First-principles data

[r2SCAN meta-GGA] L12 LuGa3, neutral Ga-on-Lu antisite defect, 32-atom cell, Lu-rich growth conditions: formation energy E_f = 4.1 eV
[MACE-MPA-0 (machine-learned potential)] PbGe3Te4 (Cm), neutral Pb-on-Te antisite defect (site 2 of 3), pure-element reservoirs, 24-atom supercell: formation energy E_f = 1.4 eV
[PET-OMAD-S+D3(BJ) (machine-learned potential)] WS2 (P63/mmc), neutral vacancy on the S sublattice, 24-atom cell, S-rich growth conditions: formation energy E_f = 3.7 eV
[DFT (PBEsol)] infinite-layer CaCuO2, neutral vacancy on the Ca sublattice, pure-element reservoirs, 32-atom supercell: formation energy E_f = 7.2 eV
[MACE-MPA-0 (machine-learned potential)] FeNiN (P4/mmm), neutral Fe-on-Ni antisite defect, pure-element reservoirs, 24-atom supercell: formation energy E_f = 0.1 eV
[SevenNet-l3i5 (machine-learned potential)] 2H-GaAs, neutral vacancy on the As sublattice, 36-atom cell, Ga-rich growth conditions: formation energy E_f = 1.9 eV
[r2SCAN meta-GGA] Mg5ZnO6 (C2/m), neutral vacancy on the Mg sublattice (site 1 of 3), pure-element reservoirs, 24-atom supercell: formation energy E_f = 8.9 eV
[DFT-LDA] wurtzite AlP, neutral F interstitial, 36-atom cell, Al-rich growth conditions (remark: doubtful: it includes the strain energy of another functional's geometry): formation energy E_f = -2.4 eV
[AM05] MgGaAlSe4 (I-4), neutral Se-on-Mg antisite, 35-atom cell, from the pure elements (remark: doubtful: it includes the strain energy of another functional's geometry): formation energy E_f = 3.7 eV
[DFT (PBE)] HfZrNbN3 (I4mm), neutral vacancy on the Nb sublattice, pure-element reservoirs, 30-atom supercell (remark: doubtful: it includes the strain energy of another functional's geometry): formation energy E_f = 0.2 eV
[DFT (PBE)] Li7Sn2 (Cmmm), neutral Li vacancy (site 1 of 6), 36-atom cell, Sn-rich: formation energy E_f = 0.3 eV
[r2SCAN meta-GGA] Ag5Pb2O6 (P-31m), neutral vacancy on the Pb sublattice, pure-element reservoirs, 26-atom supercell: formation energy E_f = 5.9 eV